DFT results

Q: What does PBEsol give for Ga6AlSb7 (gallium aluminum antimonide) (I-4m2)?
A: The elastic Debye temperature is 259.6 K.

Q: What does PBEsol give for CoNiGeSi (Pmc2_1)?
A: The volume is 12.3 Å³ per atom.